r²SCAN gives orthorhombic BiCY$_3$ in Cmmm, #65 a bulk modulus of 71 GPa. r²SCAN predicts that BaPt2As2 in P21/m has a volume of 21 Å³/atom. r2SCAN+rVV10 predicts that monoclinic H$_3$ISi in P2$_1$/c, #14 has a field gradient Vzz (Si) of 8.25 ×10²¹ V/m², a field gradient's asymmetry (Si) of 0.02, a field gradient Vzz (I) of 64.9 ×10²¹ V/m², a field gradient's asymmetry (I) of 0.10, a quadrupole coupling size (I) of 1080 MHz and a highest NQR line (I) of 323 MHz. r2SCAN+rVV10 predicts that orthorhombic Cl$_3$Cs$_2$FPt in Amm2, #38 has an electrons per atom (filled shells, Cs 5p) of 6.0, a band centre from the valence band top (filled shells, Cs 5p) of -7.07 eV, an electrons per atom (filled shells, Pt 5d) of 8.5, a band centre from the valence band top (filled shells, Pt 5d) of -1.41 eV, an electrons per atom (filled shells, Cl 3p) of 5.5 and a band centre from the valence band top (filled shells, Cl 3p) of -2.67 eV. r²SCAN predicts that orthorhombic Pd$_2$Sn$_3$Sr$_3$ in Cmcm, #63 has a unscreened plasma energy of free electrons of 3.10 eV, a least unscreened plasma energy over polarisations of 2.54 eV, a lowest plasmon of 11.39 eV, a sunlight absorbed by an opaque piece of 48 %, a daylight through a 10 nm film of 33 % and a width of hyperbolic range of 0.00 eV. r²SCAN predicts that Hf3NbZn8 in R3m has an electrons per atom (filled shells, Hf 5d) of 3.6, a band centre from the Fermi level (filled shells, Hf 5d) of -1.83 eV, an electrons per atom (filled shells, Nb 4d) of 4.8, a band centre from the Fermi level (filled shells, Nb 4d) of -1.53 eV, an electrons per atom (filled shells, Zn 3d) of 9.9 and a band centre from the Fermi level (filled shells, Zn 3d) of -7.47 eV. r2SCAN shifted to the HSE06 gap gives Ba9Nb2(N3)N9 in P-1 a calculated onset above band gap of 0.10 eV, an onset of direct absorption at 10 per μm of 2.50 eV, a direct absorption at 589 nm of 0.00 per μm and an efficiency of an ideal solar cell 0.5 μm thick by direct absorption of 16.3 %. r2SCAN+U gives Mg4Mn5Te3O18 in C2/c an energy above hull of 44 meV/atom, a density of 4.85 g/cm³ and a formation energy with spin-orbit coupling of -2.033 eV/atom. r2SCAN+rVV10 predicts that minyulite (KAl$_2$(PO$_4$)$_2$F·4H$_2$O) has a bulk modulus of 61 GPa. r2SCAN+U gives rhombohedral B$_2$CrO$_6$Y in R-3, #148 a quadrupole coupling size (O) of 3.91 MHz and a highest NQR line (O) of 1.05 MHz. r²SCAN gives tetragonal La$_{14}$ScSn in P4/mmm, #123 an energy of formation of -0.1 eV/atom. r2SCAN+rVV10 predicts that monoclinic Ca$_2$Cl$_8$NaTl in P2/m, #10 has an electron density of states mass of 1.7 m_e, an effective density of conduction states at 300 K of 5.4e+19 per cm³, a distance to the next conduction band of 3.72 eV, a hole mass of 5.2 m_e, a hole density of states mass of 5.7 m_e and an effective density of valence states at 300 K of 3.4e+20 per cm³. r²SCAN gives tetragonal CoGe$_2$NiY in I-4m2, #119 a unscreened plasma energy of free electrons of 4.94 eV, a least unscreened plasma energy over polarisations of 4.40 eV, a lowest plasmon of 16.93 eV, a plasmonic quality −ε1/ε2 at 633 nm of 0.08, a sunlight absorbed by an opaque piece of 48 % and a daylight through a 10 nm film of 40 %. r2SCAN+U gives monoclinic F$_8$NiY$_2$ in C2/m, #12 a mean Bader charge (Y) of 2.42 e, a mean Bader charge (Ni) of 1.52 e and a mean Bader charge (F) of -0.80 e. r2SCAN+rVV10 shifted to the HSE06 gap predicts that monoclinic CsS$_6$Sb in P2$_1$/c, #14 has a refractive index at long wavelengths of 2.38, an electronic permittivity of 5.68, a refractive index at 589 nm of 2.61, a birefringence at long wavelengths of 0.274, a birefringence at 589 nm of 0.417 and an onset of direct absorption at 1 per μm of 2.43 eV. r2SCAN+rVV10 gives triclinic C$_{13}$H$_{18}$Cl$_2$FeN$_4$O in P1, #1 a magnetisation of 0.12 T.